Simulation summary

compound & symmetry & functional & remark & magnetic moment [μB/atom] \\
\hline
Ta₆CN₂ & P3̄1m, No. 162 & r2SCAN+rVV10 & - & 0.0 \\
HfTi₃N₄ & Cmmm, No. 65 & DFT-r2SCAN & - & 0.0 \\
Mn₂Fe₃Si & R3̄m, No. 166 & DFT-r2SCAN & - & 0.0 \\
Sc₃InO & P6₃/mmc, No. 194 & DFT-r2SCAN & the magnetic order is undecided & 0.1 \\
Hf₃V₃BeGe₂ & P6̄2m, No. 189 & DFT-PBEsol & - & 0.0 \\
Hf₉ZnSn₂ & P4/mmm, No. 123 & DFT-r2SCAN & - & 0.0 \\
PaHfN₂ & P4/mmm, No. 123 & DFT-r2SCAN & - & 0.0 \\
W₂Be & I4/mcm, No. 140 & DFT-PBEsol & - & 0.0 \\
Li₂Zn₃O₄ & P4̄m2, No. 115 & DFT-r2SCAN & - & 0.0 \\
TaW₄ & C2/m, No. 12 & DFT-r2SCAN & - & 0.0 \\
Ta₃WC₃ & R3m, No. 160 & DFT-r2SCAN & - & 0.0 \\
TeO3 & Cmcm & r2SCAN+rVV10 & - & 0.0 \\
InGa3O6 & P-1 & DFT-r2SCAN & - & 0.0 \\
NbN & P6̄2m, No. 189 & DFT-r2SCAN & - & 0.0 \\
Nb₂PS & Pmm2, No. 25 & DFT-r2SCAN & - & 0.0 \\
Ta₃Re₂CoSi₃ & P6̄2m, No. 189 & DFT-r2SCAN & the magnetic order is undecided & 0.0 \\
CsY3ThCoNi2C9 & Pmn21 & DFT-r2SCAN & - & 0.0 \\
Sc₆Zn₂N & Fm3̄m, No. 225 & DFT-r2SCAN & - & 0.0 \\
MnFe₅RhPt & P4mm, No. 99 & DFT-r2SCAN & - & 2.4 \\
CaSnO₃ & Pnma, No. 62 & DFT-r2SCAN & - & 0.0 \\
CuZn₂GaO₄ & Pmn2₁, No. 31 & DFT-r2SCAN & - & 0.0 \\
Hf₂OsZn & Fm3̄m, No. 225 & DFT-r2SCAN & - & 0.0 \\
Ti15C8 & Cm & DFT-r2SCAN & the magnetic order is undecided & 0.0 \\
Pb₃BiGaZrTi₂O₁₂ & P4₂mc, No. 105 & DFT-r2SCAN & - & 0.0 \\